First-principles data

MgZn2S3 [Cmc2_1], Cu_Zn center by the study of a defect (r2SCAN, against HSE06's band edges) → ΔEf of the defect at midgap under optimal growth conditions for its formation 0.21 eV